Calculated properties

hybrid DFT (HSE06) run on CdO6Zn5 (space group Cm), neutral Zn vacancy defect (site 2 of 5), 24-atom supercell, referenced to the pure elements (remark: doubtful: it includes the strain energy of another functional's geometry) finished: E_form = 6.64 eV
DFT (r2SCAN) run on Ca9In4N (space group P-1), neutral Ca self-interstitial, 28-atom supercell, referenced to the pure elements finished: E_form = 1.04 eV
SCAN+rVV10 run on ordered Sn0.25Si0.25Ge0.5 (space group P-4m2), neutral Ge on the Si site, 32-atom supercell, referenced to the pure elements (remark: doubtful: it includes the strain energy of another functional's geometry) finished: E_form = -0.12 eV
hybrid DFT (HSE06) run on Ga2Mg2Pt3 (space group R-3m), neutral Pt on the Mg site, 28-atom supercell, referenced to the pure elements (remark: doubtful: it includes the strain energy of another functional's geometry) finished: E_form = 1.22 eV
PET-MAD-S 1.6 (machine-learned potential) run on AlRh6V (space group P4/mmm), neutral Al on the vanadium site, 32-atom supercell, referenced to the pure elements finished: E_form = -0.23 eV
r2SCAN+rVV10 run on tungsten diarsenide (space group C2/m), neutral K at an interstitial site, As-rich case, periodic cell with 36 atoms finished: E_form = 7.97 eV
MACE-MPA-0 (machine-learned potential) run on TaFe4Al3 (space group P4/mmm), neutral Ta-on-Al antisite (next to 5 Al, 8 Fe and 1 Ta), 32-atom cell, from the pure elements finished: E_form = 0.09 eV
N12 run on Ca4Pt3 (space group R-3m), neutral Ca vacancy defect (5-fold site), Pt-rich case, periodic cell with 28 atoms (remark: doubtful: it includes the strain energy of another functional's geometry) finished: E_form = 0.88 eV
SevenNet-l3i5 (machine-learned potential) run on La2YRh4Sb3 (space group P-4m2), neutral Rh interstitial, 30-atom cell, from the pure elements finished: E_form = -0.19 eV
PET-OMat-S (machine-learned potential) run on HfPt5Al (space group P4/mmm), neutral Pt-on-Hf antisite, 28-atom cell, from the pure elements finished: E_form = 4.79 eV
r2SCAN-L run on PdPtSe3Te (space group Pc), neutral Pd self-interstitial, 24-atom supercell, referenced to the pure elements (remark: doubtful: it includes the strain energy of another functional's geometry) finished: E_form = 1.06 eV
r2SCAN+rVV10 run on Ni2O7PV (space group Cm), neutral O vacancy defect (site 1 of 5), 33-atom supercell, referenced to the pure elements finished: E_form = 4.52 eV
DFT-LDA run on C3Nb2Zr2 (space group R-3m), neutral Nb on the Zr site, 28-atom supercell, referenced to the pure elements (remark: doubtful: it includes the strain energy of another functional's geometry) finished: E_form = 0.49 eV
DFT (PBEsol) run on CNNbTa (space group P3m1), neutral C vacancy defect (site 3 of 3), 48-atom supercell, referenced to the pure elements finished: E_form = 1.18 eV
DFT (PBEsol) run on Ge2S3Sn4Te3 (space group Pm), neutral H at an interstitial site, 24-atom supercell, referenced to the pure elements finished: E_form = 1.12 eV
DFT (PBEsol) run on O5Y2Zr (space group C2/c), neutral Zr on the Y site, 32-atom supercell, referenced to the pure elements finished: E_form = 1.96 eV
DFT (PBEsol) run on CsCuSe (space group Cmcm), neutral Se vacancy defect, 36-atom supercell, referenced to the pure elements finished: E_form = 3.30 eV
N12 run on Sr2MgAu4Ge3 (space group P-4m2), neutral Mg-on-Au antisite (site 3 of 3), 30-atom cell, from the pure elements (remark: doubtful: it includes the strain energy of another functional's geometry) finished: E_form = 1.09 eV
hybrid DFT (HSE06) run on NbGeAs (space group P4/nmm), neutral Nb-on-Ge antisite, 24-atom cell, from the pure elements (remark: doubtful: it includes the strain energy of another functional's geometry) finished: E_form = 2.34 eV
hybrid DFT (HSE06) run on As2Cs4Zn (space group R-3m), neutral Zn vacancy defect, 28-atom supercell, referenced to the pure elements (remark: doubtful: it includes the strain energy of another functional's geometry) finished: E_form = 1.70 eV
DFT (r2SCAN) run on AuBaGeZn2 (space group I4mm), neutral Zn vacancy defect, 25-atom supercell, referenced to the pure elements finished: E_form = 0.74 eV
DFT (r2SCAN) run on NbCoGe (space group F-43m), neutral Ge vacancy, 48-atom cell, from the pure elements finished: E_form = 5.62 eV
r2SCAN+D4 run on AlGa2Te3 (space group C2/m), neutral Xe at an interstitial site, 36-atom supercell, referenced to the pure elements (remark: doubtful: it includes the strain energy of another functional's geometry) finished: E_form = 3.74 eV
optB88-vdW run on La6CO5 (space group C2/m), neutral La vacancy (site 2 of 2), 36-atom cell, from the pure elements (remark: doubtful: it includes the strain energy of another functional's geometry) finished: E_form = 2.65 eV
r2SCAN+rVV10 run on Cd2PbSTe2 (space group P3m1), neutral Pb vacancy defect, 24-atom supercell, referenced to the pure elements (remark: doubtful: it relaxed to a cell whose proportions differ from the given one's by over 8%) finished: E_form = 2.49 eV
rev-vdW-DF2 run on Ti3Zn2N (space group P4132), neutral Ti vacancy, 24-atom cell, from the pure elements (remark: doubtful: it includes the strain energy of another functional's geometry) finished: E_form = 2.64 eV
DFT (r2SCAN) run on GaAl5PAs5 (space group R3), neutral As vacancy (site 2 of 3), 24-atom cell, from the pure elements finished: E_form = 4.29 eV
MS-PBEl run on O6Sb2U (space group C2/m), neutral O vacancy defect (next to 1 Sb), 36-atom supercell, referenced to the pure elements (remark: doubtful: it includes the strain energy of another functional's geometry) finished: E_form = 3.58 eV
hybrid DFT (HSE06) run on Ga3In3PSb5 (space group Pmm2), neutral In vacancy defect (next to 4 Sb), 24-atom supercell, referenced to the pure elements (remark: doubtful: it includes the strain energy of another functional's geometry) finished: E_form = 2.87 eV
DFT (PBEsol) run on ordered Sc0.625Al0.375N (space group P4mm), neutral N vacancy defect (site 5 of 6), 32-atom supercell, referenced to the pure elements finished: E_form = 3.83 eV
PET-OMat-S (machine-learned potential) run on Se10Sn3Ta2 (space group P-3m1), neutral Li at an interstitial site, 45-atom supercell, referenced to the pure elements (remark: doubtful: it includes the strain energy of another functional's geometry) finished: E_form = -1.44 eV
hybrid DFT (HSE06) run on Ge3SiSn2 (space group P1), neutral Ge vacancy defect (site 2 of 6), 24-atom supercell, referenced to the pure elements (remark: doubtful: it includes the strain energy of another functional's geometry) finished: E_form = 2.30 eV